DFT results

According to r2SCAN meta-GGA, ZnPd2Sc [No. 225] has a wavelength of the reflectance dip of 460 nm and a reflectance R(λ_dip) of 34 %.
According to r2SCAN meta-GGA, Pt3Hf2Mg [No. 74] has a wavelength of the reflectance dip of 410 nm and a reflectance R(λ_dip) of 28 %.
According to r2SCAN meta-GGA, Sn4Rh6Sc [No. 187] has a wavelength of the reflectance dip of 500 nm and a reflectance R(λ_dip) of 46 %.
At the r2SCAN meta-GGA level, ScPt2Zn3 [P6/mmm] shows a wavelength of the reflectance dip of 540 nm and a reflectance R(λ_dip) of 41 %.
At the r2SCAN meta-GGA level, Zr3HfSc4N8 [No. 166] shows a wavelength of the reflectance dip of 490 nm and a reflectance R(λ_dip) of 1 %.
At the r2SCAN+rVV10 level, Y4AuPTe2 [P2/m] shows a wavelength of the reflectance dip of 620 nm and a reflectance R(λ_dip) of 22 %.
According to r2SCAN meta-GGA, Nb5Ge [No. 65] has a wavelength of the reflectance dip of 440 nm and a reflectance R(λ_dip) of 52 %.
At the r2SCAN meta-GGA level, Fe2HfSc [No. 225] shows a wavelength of the reflectance dip of 440 nm and a reflectance R(λ_dip) of 44 %.